| compound | space group | system | theory | calculated energy band gap [eV] |
|---|---|---|---|---|
| rhombohedral CoI3 | No. 148 | two-dimensional (2D) nanosheet, 2 layers | HSE06 hybrid DFT | 1.77 |